Simulation summary

With r2SCAN+rVV10 + harmonic transition-state theory on rescaled r2SCAN geometries and vibrations, we obtain for P migration by the interstitial mechanism in TaSi2 in P6222 (on the way P takes a site of Si and pushes that atom out, in the slowest direction, within the (001) plane) (remark: not checked against measurements; one saddle of the network is mostly a move of host atoms, with an assumed prefactor; most of the impurity would be trapped at vacancies, so a measured diffusivity would be lower) a log10 of the diffusion coefficient in m²/s at 100 °C of -18.6, a log10 of the diffusion coefficient in m²/s at 400 °C of -13.0, a log10 of the diffusion coefficient in m²/s at 800 °C of -10.4, a diffusion activation energy Q (from the slope of the Arrhenius plot at 400 °C) of 0.92 eV and a log10 of the diffusion pre-exponential factor D<sub>0</sub> (m²/s) at 400 °C of -6.1.
Calculations on C<sub>i</sub> migration in molybdenum monophosphide (MoP) in P-6m2, No. 187 (in the slowest direction, along [001]) with r2SCAN + harmonic transition-state theory (remark: not checked against measurements; most of the impurity would be trapped at vacancies, so a measured diffusivity would be lower) yield a log10 of the diffusion coefficient in m²/s at 100 °C of -30.2, a log10 of the diffusion coefficient in m²/s at 400 °C of -19.3, a log10 of the diffusion coefficient in m²/s at 800 °C of -14.3, a diffusion activation energy Q (from the slope of the Arrhenius plot at 400 °C) of 1.80 eV and a log10 of the diffusion pre-exponential factor D<sub>0</sub> (m²/s) at 400 °C of -5.9.
With r2SCAN+rVV10 + harmonic transition-state theory on rescaled r2SCAN geometries and vibrations, we obtain for B<sub>i</sub> migration in niobium trialuminide (NbAl<sub>3</sub>) in I4/mmm, No. 139 (in the fastest direction, nearly isotropic) (remark: not checked against measurements) a log10 of the diffusion coefficient in m²/s at 100 °C of -36.9, a log10 of the diffusion coefficient in m²/s at 400 °C of -23.0, a log10 of the diffusion coefficient in m²/s at 800 °C of -16.3, a diffusion activation energy Q (from the slope of the Arrhenius plot at 400 °C) of 2.32 eV and a log10 of the diffusion pre-exponential factor D<sub>0</sub> (m²/s) at 400 °C of -5.6.
With RPBE + harmonic transition-state theory on rescaled r2SCAN geometries and vibrations, we obtain for I<sub>i</sub> migration in titanium disilicide (TiSi<sub>2</sub>) in Cmcm, No. 63 (at rest I takes a site of Si and pushes that atom out, in the slowest direction, along [010]) (remark: not checked against measurements; the lowest interstitial has a host atom off its site, which may take a high barrier to reach; the small cell strains the interstitial, raising its energy; the small cell strains the saddle, raising its energy; a lower path may have been missed; most of the impurity would be trapped at vacancies, so a measured diffusivity would be lower; reaching this path from the most stable site may cost more) a log10 of the diffusion coefficient in m²/s at 100 °C of -45.2, a log10 of the diffusion coefficient in m²/s at 400 °C of -27.9, a log10 of the diffusion coefficient in m²/s at 800 °C of -19.9, a diffusion activation energy Q (from the slope of the Arrhenius plot at 400 °C) of 2.88 eV and a log10 of the diffusion pre-exponential factor D<sub>0</sub> (m²/s) at 400 °C of -6.3.
With r2SCAN + harmonic transition-state theory, we obtain for Cl migration by the interstitial mechanism in IrO2 in P42/mnm (at rest Cl takes a site of O and pushes that atom out, in the fastest direction, along [001]) (remark: not checked against measurements; one saddle of the network is mostly a move of host atoms, with an assumed prefactor; an unconverged hop may be higher; a lower path may have been missed; most of the impurity would be trapped at vacancies, so a measured diffusivity would be lower; reaching this path from the most stable site may cost more) a log10 of the diffusion coefficient in m²/s at 100 °C of -16.2, a log10 of the diffusion coefficient in m²/s at 400 °C of -12.3, a log10 of the diffusion coefficient in m²/s at 800 °C of -10.6, a diffusion activation energy Q (from the slope of the Arrhenius plot at 400 °C) of 0.63 eV and a log10 of the diffusion pre-exponential factor D<sub>0</sub> (m²/s) at 400 °C of -7.6.
Calculations on B<sub>i</sub> migration in moly disilicide (MoSi<sub>2</sub>) in I4/mmm, No. 139 (in the slowest direction, within the (001) plane) with PBEsol + harmonic transition-state theory on rescaled r2SCAN geometries and vibrations (remark: not checked against measurements; most of the impurity would be trapped at vacancies, so a measured diffusivity would be lower) yield a log10 of the diffusion coefficient in m²/s at 100 °C of -41.9, a log10 of the diffusion coefficient in m²/s at 400 °C of -25.9, a log10 of the diffusion coefficient in m²/s at 800 °C of -18.4, a diffusion activation energy Q (from the slope of the Arrhenius plot at 400 °C) of 2.66 eV and a log10 of the diffusion pre-exponential factor D<sub>0</sub> (m²/s) at 400 °C of -5.9.
Calculations on I<sub>i</sub> migration in tantalum(IV) carbide (TaC) in Fm-3m, No. 225 (at rest I takes a site of C and pushes that atom out) with r2SCAN + harmonic transition-state theory (remark: not checked against measurements; the small cell strains the interstitial, raising its energy; the small cell strains the saddle, raising its energy; a lower path may have been missed; most of the impurity would be trapped at vacancies, so a measured diffusivity would be lower) yield a log10 of the diffusion coefficient in m²/s at 100 °C of -78.7, a log10 of the diffusion coefficient in m²/s at 400 °C of -46.8, a log10 of the diffusion coefficient in m²/s at 800 °C of -32.0, a diffusion activation energy Q (from the slope of the Arrhenius plot at 400 °C) of 5.31 eV and a log10 of the diffusion pre-exponential factor D<sub>0</sub> (m²/s) at 400 °C of -7.0.